Computed values

With rev-vdW-DF2, we obtain for SnMoS₄ (P3m1) a calculated band gap of 0.00 eV.
With DFT (LDA), we obtain for Fe₄Co (I4/mmm) a density of states within about 0.2 eV of the Fermi level of 0.747 states/eV per atom, a spin polarisation near the Fermi level of 20.01 % and a largest spin moment on one atom of 2.542 μB.